Compound & Symmetry & Case & Theory & Remark & Result \\
\hline
orthorhombic ordered Mg0.5Zn0.5O & No. 26 & Pd in an interstitial position, ordered alloy & r²SCAN & this charge state isn't settled & distance from the Pd atom to its nearest neighbour, O (charge +2) 2.14 Å \\
HfZrO4 & P21 & interstitial Pd, an ordered alloy & HSE & - & distance from the Pd atom to its nearest neighbour, O (charge +4) 1.93 Å; distance from the Pd atom to its nearest neighbour, O (charge +2) 1.94 Å; distance from the Pd atom to its nearest neighbour, O (charge +1) 2.03 Å; distance from the Pd atom to its nearest neighbour, O (charge 0) 2.15 Å; distance from the Pd atom to its nearest neighbour, O (charge -3) 2.37 Å; distance from the Pd atom to its nearest neighbour, Zr (charge -4) 2.34 Å \\